DFT results

According to DFT-r2SCAN, orthorhombic AuSiSrZn2 in Imm2, #44 has a field gradient Vzz (Sr) of 1.08 ×10²¹ V/m², a field gradient's asymmetry (Sr) of 0.69, a quadrupole coupling size (Sr) of 7.93 MHz, a highest NQR line (Sr) of 1.27 MHz, a field gradient Vzz (Si) of 1.78 ×10²¹ V/m² and a field gradient's asymmetry (Si) of 0.51.